Calculated properties

r2SCAN+U run on La2Ni2O5 (Cmmm, no. 65) finished: magnetic moment = 0.0 μB per atom
r²SCAN run on Ca3Tb7Ga2Si4 (C2, no. 5) (remark: 4f moments left out) finished: magnetic moment = 0.1 μB per atom